Computed values

Calculations on GaAlWO6 (space group P-31c) with BEEF-vdW yield a calculated E$_{gap}$ of 2.2 eV.